Relaxed structures from a DFT study of Ge in place of Ga at the 180° domain wall on (21-30) in wurtzite GaN

They can include metastable forms and reference structures, such as a clean host or a free molecule. Learned potentials proposed many of the starting structures, and made any amorphous part.

The defect with the wall at one place (Ga107GeN108, charge +1), relaxed in r2SCAN+rVV10:
216
Lattice="10.3488 0 0 0 8.4054 0 -0.0001 2.9988 28.1843" pbc="T T T"
N 2.774 0.243 0.388
N 7.95 0.242 0.387
Ga 4.75 0.26 0.403
Ga 9.924 0.26 0.4
N 0.186 2.031 0.74
Ga 2.163 2.012 0.748
N 5.361 2.031 0.741
Ga 7.337 2.011 0.748
N 2.769 5.656 1.439
N 7.944 5.655 1.439
Ga 4.749 5.661 1.456
Ga 9.924 5.661 1.455
Ga 2.141 7.442 1.751
Ga 7.316 7.442 1.751
N 0.202 7.451 1.757
N 5.377 7.451 1.759
N 2.786 2.65 2.454
Ga 4.728 2.648 2.453
N 7.96 2.649 2.454
Ga 9.902 2.648 2.453
N 0.199 4.441 2.802
Ga 2.142 4.446 2.796
N 5.374 4.441 2.802
Ga 7.317 4.446 2.796
N 2.781 8.05 3.488
Ga 4.728 8.055 3.498
N 7.955 8.05 3.488
Ga 9.902 8.054 3.498
N 0.194 1.448 3.84
Ga 2.143 1.443 3.842
N 5.369 1.448 3.84
Ga 7.317 1.443 3.842
N 2.781 5.045 4.531
Ga 4.729 5.046 4.538
N 7.956 5.045 4.531
Ga 9.903 5.046 4.537
N 0.195 6.848 4.876
Ga 2.145 6.848 4.875
N 5.369 6.847 4.876
Ga 7.319 6.848 4.875
N 2.782 2.045 5.575
Ga 4.732 2.045 5.576
N 7.956 2.045 5.575
Ga 9.906 2.045 5.576
N 0.194 3.847 5.921
Ga 2.142 3.847 5.913
N 5.369 3.847 5.92
Ga 7.316 3.846 5.913
N 2.781 7.445 6.611
Ga 4.73 7.449 6.609
N 7.956 7.445 6.611
Ga 9.904 7.449 6.609
N 0.194 0.842 6.963
Ga 2.141 0.838 6.952
N 5.368 0.842 6.963
Ga 7.315 0.838 6.952
N 2.786 4.451 7.649
N 7.961 4.451 7.649
Ga 4.729 4.447 7.655
Ga 9.903 4.446 7.656
N 0.198 6.243 7.999
Ga 2.14 6.244 7.998
N 5.373 6.243 7.997
Ga 7.315 6.244 7.998
N 2.789 1.442 8.693
N 7.964 1.441 8.692
Ga 4.728 1.451 8.699
Ga 9.903 1.451 8.7
N 0.182 3.237 9.014
Ga 2.162 3.232 8.995
N 5.356 3.237 9.012
Ga 7.336 3.231 8.995
N 2.773 6.862 9.711
Ga 4.749 6.881 9.703
N 7.949 6.861 9.711
Ga 9.924 6.881 9.705
Ga 2.163 8.633 10.048
Ga 7.337 8.633 10.047
N 0.187 8.65 10.065
N 5.362 8.65 10.063
N 2.227 3.844 10.847
N 7.402 3.843 10.846
Ga 0.253 3.861 10.848
Ga 5.427 3.861 10.845
Ga 2.84 5.613 11.191
N 4.816 5.632 11.198
Ga 8.014 5.612 11.191
N 9.99 5.632 11.204
Ga 0.255 9.262 11.9
N 2.234 9.257 11.897
Ga 5.429 9.262 11.898
N 7.409 9.256 11.896
Ga 2.865 2.637 12.193
N 4.803 2.647 12.216
Ga 8.038 2.636 12.193
N 9.978 2.647 12.221
Ga 0.279 6.251 12.899
N 2.22 6.251 12.914
Ga 5.454 6.251 12.895
N 7.397 6.25 12.914
Ga 2.866 8.048 13.239
Ga 8.039 8.048 13.24
N 4.809 8.043 13.26
N 9.983 8.045 13.265
Ga 0.285 3.25 13.942
N 2.23 3.246 13.947
Ga 5.456 3.249 13.94
N 7.403 3.246 13.945
Ga 2.871 5.044 14.281
N 4.817 5.049 14.297
Ga 8.039 5.042 14.284
N 9.989 5.045 14.311
N 2.23 8.647 14.991
Ga 5.458 8.649 14.981
N 7.406 8.648 14.99
Ga 0.284 8.653 14.982
Ga 2.871 2.043 15.317
N 4.82 2.045 15.334
Ga 8.038 2.045 15.319
N 9.991 2.054 15.344
N 2.232 5.648 16.03
Ga 5.456 5.646 16.019
N 7.412 5.643 16.032
Ga 0.292 5.662 16.011
N 4.824 7.447 16.375
Ga 8.041 7.449 16.364
N 9.992 7.447 16.376
Ga 2.878 7.451 16.362
Ga 0.293 2.623 17.065
N 2.233 2.642 17.069
Ga 5.458 2.642 17.059
N 7.414 2.647 17.068
Ga 2.872 4.438 17.387
N 4.811 4.446 17.418
Ga 8.024 4.446 17.412
N 10.015 4.462 17.473
Ga 0.295 8.047 18.086
N 2.235 8.046 18.105
Ga 5.459 8.044 18.102
N 7.415 8.044 18.11
Ga 2.882 9.848 18.449
N 4.828 9.846 18.452
Ga 8.04 9.848 18.451
N 9.994 9.835 18.457
Ge 0.286 5.044 19.144
N 2.171 5.046 19.144
Ga 5.452 5.044 19.144
N 7.404 5.046 19.144
N 4.812 6.841 19.491
Ga 8.025 6.843 19.492
N 10.016 6.785 19.48
Ga 2.873 6.867 19.496
Ga 0.297 10.433 20.177
N 2.236 10.448 20.181
Ga 5.458 10.448 20.186
N 7.414 10.455 20.184
Ga 2.872 3.833 20.548
N 4.812 3.848 20.525
Ga 8.025 3.849 20.53
N 10.016 3.883 20.481
Ga 0.293 7.449 21.246
N 2.233 7.447 21.223
Ga 5.458 7.446 21.23
N 7.414 7.447 21.217
Ga 2.877 9.249 21.581
N 4.824 9.248 21.568
Ga 8.039 9.251 21.577
N 9.993 9.251 21.555
N 2.232 4.448 22.259
Ga 5.455 4.445 22.27
N 7.411 4.445 22.255
Ga 0.292 4.458 22.283
Ga 2.877 6.248 22.622
N 4.823 6.246 22.608
Ga 8.04 6.248 22.62
N 9.991 6.249 22.605
Ga 0.282 9.846 23.312
N 2.23 9.848 23.301
Ga 5.454 9.847 23.315
N 7.405 9.847 23.302
N 4.819 3.246 23.644
N 9.99 3.246 23.627
Ga 2.873 3.243 23.656
Ga 8.04 3.243 23.652
N 2.228 6.844 24.339
N 7.403 6.843 24.34
Ga 5.455 6.849 24.353
Ga 0.281 6.851 24.355
Ga 2.869 8.643 24.695
N 4.815 8.646 24.69
Ga 8.042 8.642 24.695
N 9.989 8.648 24.685
Ga 0.277 3.844 25.39
N 2.22 3.849 25.373
Ga 5.452 3.845 25.395
N 7.396 3.849 25.372
Ga 2.867 5.642 25.741
N 4.809 5.641 25.724
Ga 8.04 5.642 25.741
N 9.983 5.64 25.721
N 2.215 9.245 26.418
N 7.39 9.245 26.418
Ga 0.277 9.256 26.44
Ga 5.45 9.255 26.442
Ga 2.841 11.036 26.736
N 4.821 11.041 26.738
Ga 8.014 11.035 26.735
N 9.994 11.042 26.733
Ga 0.253 6.278 27.444
N 2.228 6.26 27.438
Ga 5.427 6.279 27.445
N 7.404 6.26 27.438
Ga 2.839 8.031 27.79
N 4.814 8.049 27.79
Ga 8.013 8.031 27.789
N 9.989 8.049 27.787

The defect with the wall at one place (Ga107GeN108, charge +1), relaxed in r2SCAN+rVV10:
216
Lattice="10.3488 0 0 0 8.4054 0 -0.0001 2.9988 28.1843" pbc="T T T"
N 2.786 0.242 0.396
N 7.961 0.243 0.397
Ga 4.761 0.26 0.395
Ga 9.935 0.26 0.397
Ga 2.175 2.012 0.741
N 5.372 2.031 0.748
Ga 7.348 2.013 0.74
N 0.198 2.031 0.753
N 2.779 5.655 1.446
Ga 4.759 5.661 1.448
N 7.954 5.656 1.447
Ga 9.933 5.662 1.449
Ga 2.15 7.441 1.743
Ga 7.323 7.441 1.743
N 0.211 7.452 1.771
N 5.385 7.451 1.766
Ga 4.734 2.65 2.444
Ga 9.909 2.651 2.449
N 2.792 2.65 2.463
N 7.968 2.65 2.463
N 0.206 4.444 2.814
Ga 2.15 4.447 2.789
N 5.38 4.442 2.81
Ga 7.323 4.447 2.789
N 2.786 8.05 3.495
Ga 4.733 8.054 3.49
N 7.959 8.051 3.497
Ga 9.904 8.055 3.492
Ga 2.15 1.441 3.834
N 5.371 1.448 3.846
Ga 7.318 1.443 3.831
N 0.2 1.445 3.86
N 2.783 5.047 4.54
Ga 4.731 5.048 4.531
N 7.96 5.047 4.54
Ga 9.905 5.053 4.531
Ga 2.151 6.85 4.869
N 5.37 6.849 4.883
Ga 7.318 6.847 4.867
N 0.198 6.859 4.894
N 2.778 2.043 5.581
Ga 4.734 2.045 5.568
N 7.958 2.047 5.579
Ga 9.898 2.061 5.56
N 0.198 3.846 5.926
Ga 2.149 3.848 5.914
N 5.366 3.846 5.924
Ga 7.311 3.85 5.912
Ga 4.732 7.447 6.609
N 7.957 7.447 6.618
Ga 9.897 7.427 6.614
N 2.776 7.451 6.617
Ga 7.318 0.838 6.937
Ga 2.167 0.845 6.961
N 5.379 0.845 6.967
N 0.176 0.861 7.022
Ga 9.895 4.447 7.634
N 2.776 4.443 7.659
Ga 4.731 4.443 7.651
N 7.955 4.446 7.655
N 0.196 6.234 8.006
Ga 2.15 6.247 8
N 5.362 6.246 8.001
Ga 7.307 6.248 7.998
N 2.786 1.445 8.693
Ga 4.738 1.443 8.693
N 8.02 1.445 8.693
Ge 9.905 1.443 8.694
N 0.175 3.184 9.029
Ga 2.165 3.242 9.041
N 5.377 3.24 9.04
Ga 7.317 3.266 9.046
Ga 4.731 6.847 9.736
N 7.953 6.848 9.731
Ga 9.893 6.832 9.726
N 2.776 6.853 9.733
N 0.175 8.687 10.03
Ga 7.317 8.638 10.097
Ga 2.166 8.653 10.079
N 5.378 8.652 10.074
N 2.775 3.846 10.767
Ga 4.732 3.846 10.779
N 7.957 3.846 10.772
Ga 9.897 3.849 10.795
Ga 2.15 5.649 11.127
N 5.365 5.647 11.117
Ga 7.312 5.649 11.13
N 0.196 5.65 11.104
N 2.778 9.25 11.804
Ga 4.733 9.25 11.819
N 7.957 9.253 11.809
Ga 9.897 9.263 11.831
N 0.198 2.648 12.155
Ga 2.149 2.647 12.168
N 5.366 2.646 12.157
Ga 7.312 2.648 12.171
N 2.783 6.246 12.851
Ga 4.734 6.247 12.865
N 7.958 6.247 12.851
Ga 9.906 6.245 12.861
Ga 2.148 8.047 13.201
Ga 7.316 8.047 13.205
N 0.198 8.051 13.176
N 5.37 8.051 13.194
N 2.785 3.243 13.889
Ga 4.733 3.248 13.902
N 7.96 3.243 13.889
Ga 9.907 3.25 13.904
N 0.198 5.047 14.234
Ga 2.146 5.041 14.244
N 5.372 5.046 14.239
Ga 7.318 5.042 14.245
Ga 4.735 8.65 14.944
Ga 9.91 8.649 14.939
N 2.791 8.654 14.922
N 7.968 8.654 14.922
N 0.205 2.039 15.27
Ga 2.147 2.041 15.29
N 5.379 2.04 15.274
Ga 7.32 2.041 15.29
N 2.798 5.644 15.968
N 7.972 5.645 15.968
Ga 4.737 5.654 15.991
Ga 9.911 5.655 15.989
N 0.193 7.441 16.282
Ga 2.173 7.435 16.284
N 5.366 7.441 16.288
Ga 7.346 7.435 16.286
N 2.783 2.659 16.987
Ga 4.76 2.678 16.995
N 7.958 2.66 16.987
Ga 9.934 2.678 16.993
N 0.198 4.448 17.336
Ga 2.174 4.43 17.338
N 5.372 4.448 17.339
Ga 7.348 4.431 17.339
N 2.237 8.045 18.12
N 7.412 8.046 18.122
Ga 0.262 8.063 18.134
Ga 5.437 8.063 18.137
Ga 2.849 9.815 18.482
N 4.825 9.834 18.475
Ga 8.024 9.815 18.482
N 10.001 9.834 18.473
Ga 0.263 5.059 19.188
N 2.242 5.053 19.172
Ga 5.437 5.059 19.189
N 7.417 5.054 19.173
Ga 2.871 6.84 19.485
N 4.81 6.849 19.492
Ga 8.045 6.84 19.485
N 9.985 6.849 19.491
Ga 0.285 10.452 20.186
N 2.227 10.453 20.188
Ga 5.459 10.452 20.187
N 7.401 10.453 20.188
Ga 2.87 3.844 20.529
N 4.813 3.84 20.536
Ga 8.045 3.845 20.529
N 9.988 3.84 20.535
N 2.231 7.449 21.222
N 7.406 7.449 21.222
Ga 0.284 7.452 21.231
Ga 5.459 7.453 21.232
Ga 2.869 9.246 21.576
Ga 8.044 9.247 21.576
N 4.818 9.251 21.574
N 9.992 9.251 21.574
Ga 0.283 4.444 22.271
N 2.231 4.444 22.265
Ga 5.458 4.444 22.271
N 7.405 4.444 22.265
Ga 2.867 6.246 22.608
N 4.818 6.246 22.61
Ga 8.042 6.246 22.608
N 9.992 6.246 22.61
Ga 0.28 9.848 23.31
N 2.231 9.848 23.309
Ga 5.455 9.848 23.31
N 7.405 9.849 23.309
Ga 2.871 3.245 23.647
Ga 8.045 3.245 23.647
N 4.818 3.245 23.654
N 9.993 3.245 23.654
Ga 0.282 6.848 24.343
N 2.231 6.843 24.345
Ga 5.457 6.848 24.343
N 7.406 6.843 24.345
Ga 2.872 8.642 24.686
N 4.819 8.645 24.697
Ga 8.046 8.642 24.686
N 9.993 8.646 24.697
Ga 0.284 3.845 25.39
N 2.226 3.849 25.383
Ga 5.458 3.845 25.389
N 7.401 3.849 25.383
Ga 2.872 5.642 25.732
N 4.814 5.641 25.731
Ga 8.047 5.642 25.732
N 9.989 5.641 25.733
N 2.223 9.245 26.426
N 7.398 9.246 26.427
Ga 0.284 9.254 26.434
Ga 5.459 9.254 26.433
Ga 2.851 11.035 26.729
N 4.831 11.04 26.746
Ga 8.026 11.036 26.73
N 10.006 11.041 26.748
Ga 0.263 6.279 27.439
N 2.239 6.259 27.445
Ga 5.438 6.279 27.436
N 7.414 6.26 27.445
Ga 2.85 8.031 27.781
N 4.825 8.048 27.797
Ga 8.025 8.031 27.782
N 10.001 8.049 27.798

The defect with the wall at one place (Ga107GeN108, charge +1), relaxed in r2SCAN+rVV10:
216
Lattice="10.3488 0 0 0 8.4054 0 -0.0001 2.9988 28.1843" pbc="T T T"
N 2.779 0.242 0.39
N 7.954 0.242 0.39
Ga 4.754 0.259 0.397
Ga 9.929 0.259 0.397
N 0.191 2.03 0.743
Ga 2.167 2.012 0.743
N 5.365 2.03 0.742
Ga 7.342 2.012 0.742
N 2.774 5.656 1.441
Ga 4.754 5.661 1.45
N 7.949 5.656 1.441
Ga 9.928 5.66 1.45
Ga 2.145 7.442 1.746
Ga 7.32 7.441 1.746
N 0.206 7.451 1.761
N 5.381 7.451 1.76
Ga 4.731 2.648 2.447
Ga 9.906 2.648 2.448
N 2.789 2.649 2.457
N 7.964 2.649 2.456
N 0.203 4.441 2.806
Ga 2.146 4.446 2.79
N 5.377 4.441 2.804
Ga 7.321 4.446 2.79
N 2.784 8.05 3.491
Ga 4.732 8.054 3.492
N 7.959 8.05 3.49
Ga 9.906 8.054 3.493
N 0.198 1.448 3.844
Ga 2.146 1.443 3.836
N 5.372 1.448 3.842
Ga 7.32 1.443 3.835
N 2.784 5.045 4.534
Ga 4.732 5.046 4.532
N 7.959 5.045 4.533
Ga 9.907 5.045 4.534
N 0.198 6.847 4.879
Ga 2.148 6.847 4.869
N 5.372 6.847 4.877
Ga 7.322 6.847 4.868
N 2.784 2.045 5.577
Ga 4.735 2.045 5.57
N 7.959 2.045 5.576
Ga 9.909 2.045 5.572
N 0.197 3.847 5.927
Ga 2.144 3.847 5.908
N 5.371 3.847 5.922
Ga 7.318 3.846 5.907
N 2.784 7.445 6.613
Ga 4.732 7.45 6.602
N 7.959 7.444 6.612
Ga 9.907 7.449 6.603
Ga 2.144 0.838 6.946
Ga 7.316 0.837 6.944
N 0.197 0.842 6.967
N 5.369 0.842 6.964
Ga 4.732 4.447 7.65
Ga 9.904 4.448 7.654
N 2.787 4.451 7.653
N 7.963 4.451 7.651
N 0.201 6.245 8.002
Ga 2.143 6.245 7.994
N 5.374 6.243 7.997
Ga 7.316 6.244 7.991
N 2.791 1.442 8.695
N 7.965 1.44 8.69
Ga 4.732 1.451 8.694
Ga 9.902 1.45 8.693
N 0.18 3.235 9.025
Ga 2.164 3.23 8.989
N 5.359 3.237 9.014
Ga 7.338 3.229 8.987
N 2.776 6.863 9.713
Ga 4.755 6.883 9.697
N 7.948 6.861 9.711
Ga 9.921 6.886 9.698
Ga 2.165 8.633 10.043
Ga 7.339 8.633 10.041
N 0.184 8.659 10.074
N 5.365 8.652 10.065
N 2.229 3.845 10.848
N 7.416 3.837 10.846
Ga 0.263 3.875 10.839
Ga 5.431 3.859 10.842
Ga 2.853 5.615 11.188
N 4.827 5.631 11.194
Ga 8.011 5.614 11.187
N 9.99 5.632 11.199
Ga 0.264 9.241 11.908
N 2.234 9.254 11.9
Ga 5.435 9.26 11.899
N 7.425 9.258 11.893
Ga 2.868 2.629 12.176
N 4.799 2.647 12.219
Ga 8.023 2.638 12.202
N 10.003 2.663 12.279
N 2.227 6.25 12.908
Ga 5.457 6.246 12.897
N 7.405 6.246 12.912
Ga 0.293 6.25 12.88
Ga 2.879 8.047 13.245
Ga 8.036 8.046 13.246
N 4.819 8.041 13.257
N 9.984 8.028 13.264
N 2.168 3.246 13.943
Ga 5.451 3.249 13.947
N 7.401 3.246 13.941
Ge 0.286 3.248 13.95
N 4.809 5.043 14.29
Ga 8.023 5.04 14.292
N 10.013 4.987 14.281
Ga 2.87 5.064 14.298
Ga 0.297 8.633 14.983
N 2.234 8.646 14.983
Ga 5.458 8.647 14.99
N 7.412 8.652 14.984
Ga 2.87 2.032 15.347
N 4.81 2.047 15.324
Ga 8.02 2.048 15.327
N 10.013 2.083 15.281
Ga 0.292 5.649 16.046
N 2.231 5.647 16.023
Ga 5.457 5.646 16.029
N 7.413 5.646 16.017
Ga 2.876 7.449 16.381
N 4.823 7.447 16.368
N 9.992 7.45 16.356
Ga 8.038 7.45 16.377
N 2.232 2.647 17.06
Ga 5.455 2.645 17.07
N 7.411 2.644 17.055
Ga 0.291 2.659 17.084
Ga 2.877 4.448 17.422
N 4.822 4.446 17.407
Ga 8.039 4.448 17.419
N 9.991 4.449 17.406
Ga 0.284 8.046 18.111
N 2.231 8.047 18.1
Ga 5.457 8.047 18.113
N 7.406 8.047 18.101
N 4.819 9.85 18.445
N 9.991 9.85 18.429
Ga 2.871 9.847 18.461
Ga 8.039 9.847 18.456
N 2.229 5.046 19.14
N 7.404 5.046 19.14
Ga 0.282 5.049 19.156
Ga 5.455 5.047 19.154
Ga 2.869 6.847 19.5
N 4.816 6.847 19.488
Ga 8.041 6.847 19.499
N 9.99 6.849 19.484
Ga 0.279 10.449 20.187
N 2.227 10.449 20.179
Ga 5.454 10.449 20.192
N 7.404 10.449 20.178
Ga 2.867 3.844 20.537
N 4.815 3.844 20.526
Ga 8.04 3.844 20.536
N 9.989 3.844 20.523
Ga 0.279 7.448 21.23
N 2.227 7.447 21.221
Ga 5.453 7.448 21.232
N 7.402 7.447 21.221
Ga 2.865 9.248 21.577
N 4.814 9.249 21.568
Ga 8.039 9.248 21.576
N 9.988 9.249 21.563
Ga 0.277 4.444 22.268
N 2.226 4.445 22.259
Ga 5.451 4.444 22.269
N 7.401 4.445 22.259
Ga 2.865 6.245 22.615
N 4.813 6.245 22.608
Ga 8.039 6.245 22.615
N 9.988 6.245 22.605
Ga 0.275 9.848 23.309
N 2.225 9.848 23.302
Ga 5.45 9.848 23.312
N 7.4 9.848 23.302
Ga 2.866 3.244 23.649
N 4.813 3.245 23.647
Ga 8.04 3.244 23.649
N 9.987 3.245 23.646
Ga 0.277 6.847 24.345
N 2.225 6.843 24.341
Ga 5.451 6.848 24.346
N 7.4 6.843 24.341
Ga 2.866 8.642 24.689
N 4.813 8.646 24.691
Ga 8.04 8.642 24.689
N 9.987 8.646 24.689
Ga 0.277 3.844 25.39
N 2.22 3.849 25.376
Ga 5.451 3.845 25.39
N 7.394 3.849 25.376
Ga 2.866 5.642 25.735
N 4.808 5.641 25.726
Ga 8.041 5.642 25.735
N 9.983 5.641 25.725
N 2.216 9.245 26.42
N 7.391 9.245 26.42
Ga 0.277 9.254 26.434
Ga 5.452 9.255 26.435
Ga 2.843 11.035 26.731
N 4.823 11.04 26.74
Ga 8.018 11.035 26.731
N 9.998 11.04 26.74
Ga 0.256 6.278 27.439
N 2.232 6.26 27.44
Ga 5.43 6.279 27.439
N 7.406 6.26 27.439
Ga 2.843 8.031 27.784
N 4.818 8.048 27.791
Ga 8.018 8.031 27.784
N 9.993 8.048 27.791

The defect with the wall at one place (Ga107GeN108, charge +1), relaxed in r2SCAN+rVV10:
216
Lattice="10.3488 0 0 0 8.4054 0 -0.0001 2.9988 28.1843" pbc="T T T"
N 2.78 0.242 0.391
N 7.955 0.242 0.391
Ga 4.756 0.259 0.397
Ga 9.93 0.259 0.397
N 0.193 2.03 0.742
Ga 2.169 2.012 0.742
N 5.367 2.03 0.742
Ga 7.343 2.012 0.742
N 2.776 5.656 1.442
N 7.951 5.655 1.442
Ga 4.756 5.66 1.45
Ga 9.93 5.66 1.451
Ga 2.147 7.442 1.746
Ga 7.322 7.441 1.746
N 0.208 7.451 1.761
N 5.383 7.451 1.761
Ga 4.733 2.649 2.446
Ga 9.908 2.649 2.446
N 2.791 2.65 2.455
N 7.966 2.65 2.455
N 0.205 4.441 2.807
Ga 2.148 4.446 2.792
N 5.38 4.441 2.805
Ga 7.323 4.446 2.792
N 7.961 8.05 3.491
N 2.787 8.05 3.491
Ga 4.734 8.054 3.493
Ga 9.908 8.054 3.493
N 0.2 1.448 3.841
Ga 2.148 1.443 3.834
N 5.375 1.447 3.84
Ga 7.323 1.443 3.834
N 2.787 5.045 4.535
Ga 4.735 5.047 4.533
N 7.962 5.045 4.536
Ga 9.909 5.047 4.534
N 0.2 6.848 4.881
Ga 2.151 6.848 4.87
N 5.375 6.848 4.88
Ga 7.325 6.847 4.87
N 2.787 2.046 5.573
Ga 4.736 2.045 5.566
N 7.962 2.045 5.573
Ga 9.911 2.045 5.567
N 0.2 3.845 5.927
Ga 2.15 3.846 5.913
N 5.375 3.845 5.923
Ga 7.324 3.845 5.913
N 2.787 7.448 6.615
Ga 4.737 7.448 6.608
N 7.962 7.447 6.615
Ga 9.912 7.448 6.609
Ga 2.148 0.844 6.946
Ga 7.32 0.843 6.944
N 0.2 0.845 6.963
N 5.373 0.845 6.96
Ga 4.735 4.447 7.645
Ga 9.909 4.449 7.648
N 2.786 4.444 7.657
N 7.961 4.442 7.658
N 0.199 6.248 8.008
Ga 2.147 6.243 7.985
N 5.372 6.246 8.004
Ga 7.319 6.241 7.985
N 2.791 1.45 8.691
Ga 4.735 1.443 8.688
N 7.964 1.448 8.688
Ga 9.905 1.445 8.687
Ga 2.146 3.242 9.032
N 5.378 3.24 9.042
Ga 7.319 3.238 9.032
N 0.202 3.239 9.051
N 2.794 6.849 9.733
N 7.968 6.843 9.733
Ga 4.735 6.854 9.734
Ga 9.904 6.86 9.733
Ga 2.165 8.637 10.03
Ga 7.339 8.633 10.027
N 0.179 8.65 10.063
N 5.362 8.641 10.054
Ga 4.752 3.879 10.739
Ga 9.927 3.893 10.737
N 2.774 3.861 10.752
N 7.964 3.851 10.756
Ga 2.172 5.635 11.082
N 5.37 5.645 11.102
Ga 7.342 5.63 11.085
N 0.193 5.651 11.102
Ga 0.259 9.245 11.894
N 2.225 9.245 11.89
N 7.416 9.249 11.882
Ga 5.431 9.261 11.884
Ga 2.843 2.604 12.214
N 4.808 2.627 12.241
Ga 7.991 2.615 12.232
N 10.011 2.646 12.295
N 7.421 6.249 12.934
Ga 0.265 6.26 12.928
N 2.235 6.254 12.934
Ga 5.432 6.254 12.938
Ga 2.876 8.04 13.239
Ga 8.033 8.04 13.24
N 4.812 8.046 13.252
N 9.976 8.038 13.261
Ge 0.281 3.244 13.941
N 2.161 3.25 13.946
Ga 5.447 3.246 13.941
N 7.392 3.249 13.945
N 4.801 5.035 14.294
Ga 8.02 5.041 14.287
N 10.004 4.98 14.283
Ga 2.867 5.066 14.292
Ga 0.294 8.639 14.982
N 2.232 8.65 14.979
Ga 5.455 8.652 14.989
N 7.409 8.655 14.98
N 4.808 2.049 15.327
Ga 8.019 2.047 15.331
N 10.01 2.086 15.284
Ga 2.869 2.031 15.352
N 2.229 5.644 16.023
Ga 5.456 5.645 16.032
N 7.41 5.644 16.017
Ga 0.291 5.649 16.051
Ga 2.872 7.449 16.376
N 4.82 7.447 16.364
Ga 8.034 7.45 16.373
N 9.989 7.45 16.352
N 2.229 2.648 17.061
Ga 5.453 2.645 17.071
N 7.409 2.645 17.056
Ga 0.289 2.659 17.084
Ga 2.874 4.449 17.422
N 4.82 4.446 17.409
Ga 8.037 4.449 17.42
N 9.988 4.45 17.407
Ga 0.282 8.046 18.108
N 2.229 8.047 18.098
Ga 5.454 8.047 18.111
N 7.404 8.046 18.098
N 4.817 9.849 18.446
N 9.989 9.849 18.429
Ga 2.869 9.847 18.461
Ga 8.037 9.847 18.456
N 2.228 5.046 19.141
N 7.402 5.046 19.141
Ga 0.28 5.049 19.157
Ga 5.454 5.047 19.155
Ga 2.867 6.848 19.498
N 4.815 6.848 19.487
Ga 8.039 6.848 19.497
N 9.989 6.849 19.483
Ga 0.278 10.449 20.187
N 2.226 10.448 20.178
Ga 5.452 10.449 20.192
N 7.402 10.448 20.178
Ga 2.866 3.844 20.537
N 4.814 3.844 20.527
Ga 8.039 3.844 20.536
N 9.988 3.843 20.523
Ga 0.278 7.448 21.229
N 2.226 7.447 21.22
Ga 5.451 7.448 21.231
N 7.401 7.447 21.22
Ga 2.864 9.248 21.577
N 4.813 9.249 21.568
Ga 8.038 9.248 21.576
N 9.987 9.249 21.563
Ga 0.277 4.444 22.268
N 2.225 4.445 22.259
Ga 5.451 4.444 22.27
N 7.4 4.445 22.259
Ga 2.864 6.246 22.614
N 4.813 6.245 22.607
Ga 8.038 6.245 22.614
N 9.987 6.245 22.605
Ga 0.275 9.848 23.309
N 2.225 9.848 23.302
Ga 5.449 9.848 23.312
N 7.4 9.848 23.302
Ga 2.865 3.244 23.649
N 4.813 3.245 23.647
Ga 8.04 3.244 23.649
N 9.987 3.245 23.646
Ga 0.277 6.847 24.344
N 2.225 6.843 24.34
Ga 5.451 6.848 24.346
N 7.4 6.843 24.34
Ga 2.866 8.642 24.689
N 4.813 8.646 24.691
Ga 8.04 8.642 24.689
N 9.988 8.646 24.689
Ga 0.277 3.844 25.39
N 2.22 3.849 25.377
Ga 5.452 3.844 25.39
N 7.395 3.849 25.377
Ga 2.867 5.642 25.735
N 4.808 5.641 25.726
Ga 8.041 5.642 25.735
N 9.983 5.641 25.725
N 2.217 9.245 26.421
N 7.392 9.245 26.421
Ga 0.278 9.254 26.434
Ga 5.453 9.254 26.435
Ga 2.844 11.035 26.731
N 4.824 11.04 26.74
Ga 8.019 11.036 26.731
N 9.998 11.04 26.74
Ga 0.257 6.279 27.438
N 2.233 6.261 27.439
Ga 5.431 6.279 27.439
N 7.407 6.261 27.439
Ga 2.844 8.031 27.784
N 4.819 8.048 27.791
Ga 8.019 8.031 27.784
N 9.994 8.048 27.791
